amorphous multicomponent oxide with In, Ga and Zn cations in a mole ratio of 1:3:6, 13 O atoms (those within 4 Å of the defect) at an O vacancy (charge +2; the missing O was bonded to 4 Zn; nearest metals Zn at 2.2 Å, Zn at 2.3 Å, Zn at 2.5 Å, Zn at 2.6 Å and Zn at 2.7 Å) / DFT (r2SCAN) (remark: not checked against measurements; a learned potential made the glass; without the cell's charged background, about 0.2 eV higher per unit of positive charge) / site-averaged initial-state O 1s CLBE shift relative to the same sites without the defect: 0.32 eV